Calculated properties

With HSE06, we obtain for the Ge–Ti complex (Ge(Al)–Ti(Al)) in AlN (aluminum nitride) (charge +1, spin 1/2, about Cs symmetry, nucleus: Al with 4 N at 1.87 to 1.90 Å, 3.16 Å from the atom with the most spin, mean of 2 alike) (remark: the isotropic part lacks core polarization) an isotropic ²⁷Al HFCC of 10.4 MHz and a ²⁷Al anisotropic hyperfine constant b (A∥ = a + 2b) of 0.95 MHz.
With PBEsol on HSE06 geometries, we obtain for Ta in an interstitial position in corundum (Al2O3) (charge +2, spin 1/2, about Ci symmetry, nucleus: Al with 6 O at 1.80 to 2.00 Å, 2.91 Å from the atom with the most spin, mean of 2 alike) (remark: this charge is never the stable one; the isotropic part lacks core polarization) an isotropic ²⁷Al HFCC of 15.9 MHz and a ²⁷Al anisotropic hyperfine constant b (A∥ = a + 2b) of 0.73 MHz.